Computed values

| Crystal | Case | Method | Remark | Result |
|---|---|---|---|---|
| amorphous-phase GaF$_{3}$ | reaction Ga(acac)2* + F* → Ga vacancy + GaF(acac)2(g) at a top Ga atom (originally bonded to 5 F), 1.39 nm² slab cell | RPBE//r²SCAN+rVV10 | not checked against measurements; a state may be metastable; one site of one small amorphous model | desorption energy of the etch product 0.38 eV |
| amorphous multicomponent oxide with In, Ga and Zn cations in a mole ratio of 1:1:4 | O atom (bonded to 1 In and 3 Zn; 3.59 Å from the defect) at an O vacancy (charge +2; the missing O was bonded to 1 In and 3 Zn; nearest metals Zn at 2.4 Å, Zn at 2.4 Å, Zn at 2.4 Å, In at 2.6 Å and Zn at 3.1 Å) | r2SCAN | such values missed their lab check; a learned potential made the glass; includes a lasting rearrangement of the glass | quadrupole coupling C_Q of ¹⁷O -2.82 MHz; field-gradient asymmetry η 0.30 |
| Al-doped rutile TiO$_{2}$ with 2 Al replacing Ti and 1 O vacancy per 8 formula units | most stable candidate in the search, +1% biaxially strained (001) layer with Cm symmetry, rutile prototype axes with b ≥ a | PBEsol on r²SCAN+rVV10 geometries | not checked against measurements | mean Born effective charge of Al along a 3.44 e; mean Born effective charge of Al along b 3.44 e; mean Born effective charge of Al along c 3.52 e; mean Born effective charge of Ti along a 5.09 e; mean Born effective charge of Ti along b 5.09 e; mean Born effective charge of Ti along c 6.37 e |
| amorphous Al2O3 with 7.2 OH per nm² | band of the rock of CH3 bonded to Si (the higher in wavenumber of 2 such; 3 modes per cell) at the reacting site after the step O-H* + SiMe3(NMe2) → O-SiMe3* + HNMe2, 1.1 nm² cell | PBEsol | such values missed their lab check in r2SCAN+rVV10; one small patch, and a learned potential made the glass; the product may have lower forms | harmonic wavenumber (intensity-weighted mean) 822 cm-1 |